DFT results

Calculations on BaAu5 intermetallic (space group No. 191) with DFT (PBEsol) yield a shear modulus of 26 GPa and an elastic modulus (E) of 73 GPa.
With DFT (r2SCAN), we obtain for Ru2ZrSi (ruthenium zirconium silicide) (space group No. 225) a shear modulus of 113 GPa and an elastic modulus (E) of 292 GPa.
Calculations on Ir2GaGe (iridium gallium germanide) (space group No. 31) with DFT (PBEsol) yield a shear modulus of 47 GPa and an elastic modulus (E) of 128 GPa.
With DFT (r2SCAN), we obtain for Sc4MgB6 (scandium magnesium boride) (space group No. 65) a shear modulus of 114 GPa and an elastic modulus (E) of 258 GPa.
With DFT (r2SCAN), we obtain for BeP2 (space group I41/a) a shear modulus of 78 GPa and an elastic modulus (E) of 183 GPa.
With r²SCAN+rVV10, we obtain for Ba2Ge4Se7Te3 (space group No. 9) a shear modulus of 15 GPa and an elastic modulus (E) of 37 GPa.
With DFT (r2SCAN), we obtain for As2MgO6Ti (space group No. 156) a shear modulus of 49 GPa and an elastic modulus (E) of 126 GPa.
Calculations on Ag2FeMn3Ni3O24P6Pd (space group No. 5) with r²SCAN+U yield a shear modulus of 47.7 GPa and an elastic modulus (E) of 127 GPa.
With r²SCAN+D4, we obtain for CdI2-type germanium ditelluride a shear modulus of 9 GPa and an elastic modulus (E) of 24 GPa.
With DFT (r2SCAN), we obtain for Co3InSnS2 (cobalt indium tin sulfide) (space group No. 166) a shear modulus of 72 GPa and an elastic modulus (E) of 179 GPa.
Calculations on NaInO2 (sodium indate) (space group No. 166) with DFT (r2SCAN) yield a shear modulus of 64 GPa and an elastic modulus (E) of 159 GPa.
With r²SCAN+rVV10, we obtain for TlErSe2 (space group R-3m) a shear modulus of 28 GPa and an elastic modulus (E) of 71 GPa.
With DFT (r2SCAN), we obtain for Ag2BiCaLiSn (space group No. 115) a shear modulus of 18 GPa and an elastic modulus (E) of 47 GPa.
Calculations on KNi2CoO6 (space group P1) with r²SCAN+U yield a shear modulus of 42 GPa and an elastic modulus (E) of 106 GPa.
Calculations on Ba2PRb2Sb (space group No. 35) with r²SCAN+rVV10 yield a shear modulus of 6 GPa and an elastic modulus (E) of 15 GPa.
Calculations on BeCu2Se4Si (space group No. 82) with DFT (PBEsol) yield a shear modulus of 37 GPa and an elastic modulus (E) of 96 GPa.